1. W substituting for Ni at the (101) twin boundary in MnP-type NiSi, 0.99 solute atoms per nm²: GGA-PBEsol (remark: not checked against measurements; a lower structure may exist) segregation energy from the same sort of site in bulk NiSi (negative if bound) (most stable site) -0.29 eV
2. cubic Y2O3 (Ia-3), Hf on Y's site next to Zr on Y's site, charge +1, spin 1/2, on the Y site with 6 O at a mean 2.28 Å and the Y site with 6 O at a mean 2.28 Å, about C1 symmetry, nucleus: O with 1 Hf at 2.09 Å, 1 Zr at 2.21 Å and 2 Y at 2.37 to 2.44 Å, 2.21 Å from the atom with the most spin: PBEsol on HSE06 geometries isotropic ¹⁷O hyperfine coupling a -11.3 MHz, axial ¹⁷O hyperfine coupling b (A∥ = a + 2b) -3.34 MHz, quadrupole coupling eQVzz/h of ¹⁷O 0.75 MHz, net spin on the atom (in its Voronoi cell) 0.066 electrons
3. Zr_Ta defect at a depth of 3.7 Å in N-terminated ε-TaN(10-11): BEEF-vdW on rescaled rev-vdW-DF2 geometries (remark: the same calculation in rev-vdW-DF2 missed its lab check on pure metals) substitution energy (Zr taken from solid Zr, Ta returned to solid Ta) -1.12 eV
4. Mo adsorbed on free-standing single-layer MoSi2N4: HSE highest stable charge 1 e, lowest stable charge 0.00 e
5. hexagonal 2H-MoTe2 (P63/mmc) with Te sites 1% occupied by Br (2.6×10²⁰ dopants/cm³), bulk layered crystal, periodic array of neutral dopants, at the undoped r2SCAN+rVV10 lattice, site symmetry m, no spin-orbit coupling: r2SCAN on r2SCAN+rVV10 geometries (remark: not checked against measurements; another form is close in energy, and other methods may prefer it) calculated mean energy of the majority-spin impurity band in the gap (above the valence band edge) 0.63 eV, calculated bottom of the majority-spin impurity band in the gap (above the valence band edge) 0.58 eV, calculated top of the majority-spin impurity band in the gap (above the valence band edge) 0.63 eV, filling of the majority-spin impurity band in the gap 100 %, share on Br of the majority-spin impurity band in the gap 3 %, share on Br's neighbors of the majority-spin impurity band in the gap 57 %
6. silyl-transfer reaction HfF4 + SiHCl3 → Hf(SiCl3)F3 + HF in the gas phase: CCSD(T)//ωB97X-D3(BJ) (remark: not checked against measurements; an atom bridges the metal and another atom in the product) reaction enthalpy at 298 K 217.1 kJ/mol
7. initially bare W(100), after adsorbing 10.0 F per nm², reaction HF(g) → F(surface) + 1/2 H2(g), 0.80 nm² cell: rev-vdW-DF2//r2SCAN+rVV10 (remark: r2SCAN+rVV10 missed its lab check; r2SCAN+rVV10's magnetism here may be an artefact) mean reaction energy (from zero up to this coverage) -1.77 eV
8. titanium (P63/mmc), freestanding 1.39 nm (0001) film, 6 atomic layers: PBEsol on rescaled r2SCAN geometries (remark: this method missed its lab check on elements' work functions) work function 4.52 eV